DFT results

crystal, symmetry, functional, remark, formation energy [eV/atom], measured
CrH2, No. 225, SevenNet-l3i5 (machine-learned potential), not the ground state, 0.05, -
CrMnO4, No. 65, PBEsol, -, -1.87, -
L12 TaIr3, -, LDA, doubtful: it includes the strain energy of another functional's geometry, -0.66, -
ordered Hg0.5Zn0.5S, No. 156, rSCAN, -, -0.59, -
NbZrV2Si4, Pmm2, PET-OMat-S (machine-learned potential), -, -0.36, -
Bi3InO4Se2, No. 38, MACE-MPA-0 (machine-learned potential), -, -1.08, -
MgO, No. 166, PBE, -, -2.67, "MgO (cubic, Fm-3m): formation enthalpy = -601 kJ/mol"
RuCoNiSi6, No. 156, PBEsol, doubtful: it includes the strain energy of another functional's geometry, -0.46, -